Pt₃TiNi₂Al₉ [R3] by LAK -> density of states within about 0.4 eV of the Fermi level 0.379 states/eV per atom
FePt2Ni [P4/mmm], Co substituting for Fe, 1 in 8 by MACE-MPA-0 (machine-learned potential) -> substitution energy 0.5 eV
Ca₃Cu₂Mn₂As₄ [P-3m1], point defect v_As (q = 0) (4-fold site), 33 atoms per supercell, pure elements as reference by MACE-MPA-0 (machine-learned potential) -> formation energy 3.2 eV
SrMnSn [P4/nmm], point defect v_Sn (q = 0), simulation box of 24 atoms by DFT-PBEsol (remark: doubtful) -> net spin moment of the cell 0.000 μB
Sr₂IrZn [R3m] by DFT-HSE06 -> density of states within about 0.2 eV of the Fermi level 0.611 states/eV per atom, mean Fermi velocity 5.053 10⁵ m/s
BaVSn₂F₈ [P-1], (010) slab, slab thickness = 5.5 Å by DFT-PBEsol -> surface energy 0.2 J/m2
Ti3InN [Pm-3m], Si substituting for Ti, 1 in 24 by PBEsol+SOC (remark: doubtful: the moment doesn't fit the electron count, so bands are partly filled on this k-mesh) -> net spin moment of the cell 3.117 μB, largest spin moment on one atom 0.163 μB, largest orbital moment on one atom, in size 0.007 μB
TlNbOF₄ [C2], (100) slab, slab thickness = 4.6 Å by SevenNet-0 (machine-learned potential) -> surface energy 0.2 J/m2
LaSc₂Al₂ [P4/mbm], (100) slab, slab thickness = 8.5 Å by r2SCAN+D3(BJ)-ATM+SOC -> work function 4.0 eV
ScTiP [P4/nmm], (100) slab, slab thickness = 13.0 Å by rev-vdW-DF2 -> calculated band gap 0.0 eV
Mg₆InAl [P4/mmm], point defect Mn_Mg (next to 4 In and 8 Mg), 1 out of 24 by BLYP -> density of states within about 0.4 eV of the Fermi level 0.441 states/eV per atom, spin polarisation near the Fermi level -6.48 %, largest spin moment on one atom 3.487 μB
Sc₅BiTe₄ [Immm] by DFT-PBEsol -> density of states within about 0.2 eV of the Fermi level 0.645 states/eV per atom
BaZnOS [Pca21], (110) surface, 10.2 Å film by DFT-PBEsol -> surface energy 0.5 J/m2
Sc₅SnTe₅ [C2/m], (010) slab, slab thickness = 8.7 Å by DFT-PBEsol -> density of states within about 0.2 eV of the Fermi level 0.380 states/eV per atom
TlMnAlF₆ [P312], point defect O_F, 1 out of 18 by r2SCAN+rVV10 -> net spin moment of the cell 14 μB, largest spin moment on one atom 4.415 μB
Pt₅Al [C2/m], (100) slab, slab thickness = 11.5 Å by DFT-HSE06 -> density of states within about 0.2 eV of the Fermi level 0.540 states/eV per atom